| Compound | Symmetry | Case | experimental value | Functional | Remark | Result |
|---|---|---|---|---|---|---|
| CaPt<sub>2</sub>Ga<sub>2</sub> | - | (100) thin film, ~8 Å thick, indexed on the ordered crystal's axes, outermost Ca replaced by Ba | - | vdW-DF3-opt2 | - | vacuum work function 3.64 eV |
| ordered W<sub>0.5</sub>Mo<sub>0.5</sub>Ge<sub>2</sub> | - | (110) thin film, about 9 Å thick, with titanium in place of the outermost molybdenum | - | hybrid DFT (HSE06) | - | vacuum work function 3.98 eV |
| RhCo | No. 141 | (110)-oriented surface, 10.2 Å thick film | - | DFT (PBEsol) | - | mean NN distance 2.501 Å; distance between the top and bottom atomic planes of the slab 8.804 Å; min. internuclear distance 2.475 Å |
| Hf<sub>6</sub>ZnSn<sub>2</sub> | - | (10-10) thin film, ~13 Å thick, indexed on the ordered crystal's axes, outermost Sn replaced by Pb | - | HSEsol | doubtful: the average over energy may be far from the value at the Fermi level itself, and can even change the other way | DOS within ~0.2 eV of E<sub>F</sub> 0.687 states/eV per atom |
| Y2Sb | P4/nmm | - | - | PET-MAD-S 1.6 (machine-learned potential) | - | mean atomic volume 28.5 Å³ per atom |
| Ag2Cu2TeO6 | C2/m | (010) surface, 4.4 Å film | - | DFT (PBEsol) | not the ground state | DOS within ~0.2 eV of E<sub>F</sub> 0.576 states/eV per atom; spin polarization P close to the Fermi level -36.70 %; largest on-site spin moment 0.400 μB |
| Ti<sub>2</sub>MoGe<sub>2</sub> | No. 127 | - | - | HSE12 | - | DOS within ~0.2 eV of E<sub>F</sub> 0.234 states/eV per atom |
| Y<sub>3</sub>ScAg<sub>2</sub> | No. 123 | (101)-oriented surface, 6.8 Å thick film | - | r²SCAN+D3(BJ)-ATM | - | surface energy per unit area 1.27 J/m2 |
| La<sub>6</sub>ZnGa<sub>5</sub> | No. 71 | (001)-oriented surface, 7.9 Å thick film | - | HSEsol | - | vacuum work function 3.43 eV |
| Y<sub>3</sub>Cu<sub>4</sub>Zn<sub>2</sub> | No. 12 | (010)-oriented surface, 8.5 Å thick film | - | DFT-LDA | doubtful: it includes the strain energy of another functional's geometry | surface energy per unit area 1.47 J/m2 |
| 3R beta-CuCNS | R3m | Te substituting for Cu, 1 in 8 | CuCNS (β, R3m): optical gap = 3.6 eV (p-type, absorption edge at 345 nm, diffuse reflectance) | PBEsol0 | doubtful | calculated largest energy gap near the Fermi level 1.800 eV |
| YRuSn3 | I4mm | (100) surface, 9.3 Å film | - | hybrid DFT (HSE06) | doubtful: it includes the strain energy of another functional's geometry | surface energy per unit area 0.79 J/m2 |
| NbAu<sub>2</sub> | No. 139 | neutral antisite gold on the niobium sublattice (Au<sub>Nb</sub>), supercell of 27 atoms | - | DFT (r2SCAN) | - | DOS within ~0.4 eV of E<sub>F</sub> 0.638 states/eV per atom |
| PtPd<sub>5</sub> | No. 12 | neutral nitrogen interstitial defect (N<sub>i</sub>), supercell of 36 atoms | - | DFT (r2SCAN) | - | DOS within ~0.4 eV of E<sub>F</sub> 1.429 states/eV per atom |
| ordered Sn<sub>2</sub>CdTe<sub>1.5</sub>S<sub>1.5</sub> | No. 38 | - | - | DFT (PBEsol) | doubtful: the cell and its end members may not have kept one structure | ΔE<sub>mix</sub> vs. I4/mmm Sn<sub>2</sub>CdS<sub>3</sub> and I4/mmm Sn<sub>2</sub>CdTe<sub>3</sub> 63.54 meV/atom |
| Rb<sub>13</sub>Ba<sub>2</sub>Au<sub>5</sub>Br<sub>10</sub> | No. 1 | dopants on nearby sites | - | DFT (r2SCAN) | doubtful: the reference from which the result counts may be unsound | pair interaction energy (negative = attractive) 0.504 eV |
| CaPb<sub>2</sub>O<sub>2</sub>Cl<sub>2</sub> | No. 12 | nanosheet, 2-layer stack | - | hybrid DFT (HSE06) | - | ionization potential (IP) 6.67 eV |
| Hf<sub>3</sub>Cu<sub>4</sub>Si<sub>4</sub> | No. 71 | - | - | DFT-LDA | - | DOS within ~0.4 eV of E<sub>F</sub> 0.395 states/eV per atom |
| RuRh<sub>4</sub>Pt<sub>7</sub> | No. 164 | substitutional copper on the platinum site (Cu<sub>Pt</sub>) (site 1 of 4), 14.3% Cu-doped | - | WC+SOC | - | DOS within ~0.4 eV of E<sub>F</sub> 1.404 states/eV per atom |
| Hf<sub>2</sub>NbB<sub>6</sub> | No. 191 | - | - | DFT (PBEsol) | - | elastic stiffness constant C<sub>33</sub> 450.6 GPa; elastic stiffness constant C<sub>44</sub> 262.9 GPa; highest Γ-point phonon frequency of the simulation cell 830.4 cm⁻¹; Poisson's ratio (Voigt–Reuss–Hill average) 0.170; polycrystalline longitudinal sound velocity 7.703 km/s; shear sound speed (polycrystalline) 4.858 km/s |
| MnPtSe<sub>4</sub> | No. 12 | substitutional chromium on the manganese site (Cr<sub>Mn</sub>), 1 out of 6 | - | r²SCAN+rVV10 | not the ground state | b 3.666 Å; cell parameter along the c axis 6.315 Å; ⟨d⟩ from the doped site to its 6 NNs 2.518 Å; change in average atomic volume 0.581 % |
| Pt<sub>2</sub>Ni<sub>3</sub>Al<sub>5</sub> | No. 10 | (110)-oriented surface, 5.4 Å thick film | - | hybrid DFT (HSE06) | doubtful: it includes the strain energy of another functional's geometry | surface energy per unit area 1.87 J/m2 |
| LaSbO4 | I41/a | (001) surface, 5.8 Å film | - | hybrid DFT (HSE06) | - | calculated band-gap energy 4.67 eV |
| PdCuZn<sub>2</sub> | No. 225 | neutral antisite zinc on the copper sublattice (Zn<sub>Cu</sub>), supercell of 32 atoms | - | hybrid DFT (HSE06) | - | DOS within ~0.4 eV of E<sub>F</sub> 0.240 states/eV per atom |